Calculated properties

According to r²SCAN+U, CaLa2CoO6 in P-1 has a mean electron mass of 12.00 m_e.

At the r²SCAN level, CuSbP$_{2}$O$_{8}$ in P2$_{1}$/m shows a mean electron mass of 0.94 m_e.

According to r²SCAN+rVV10, Ac$_{2}$NdTl$_{3}$Te$_{6}$ in C2/m has a mean electron mass of 0.59 m_e.

At the r²SCAN+rVV10 level, PdBa$_{2}$Cl$_{6}$ in P2$_{1}$/c shows a mean electron mass of 11.00 m_e.

According to r²SCAN+U, GaMn$_{2}$O$_{4}$ in P4$_{1}$22 has a mean electron mass of 3.50 m_e.

At the r²SCAN+rVV10 level, Rb6H5I in C2/m shows a mean electron mass of 1.60 m_e.

According to r²SCAN+rVV10, Sc$_{2}$YTl$_{3}$Se$_{6}$ in C2/m has a mean electron mass of 1.10 m_e.

At the r²SCAN level, SrP$_{2}$TeO$_{8}$ in P2$_{1}$/c shows a mean electron mass of 3.00 m_e.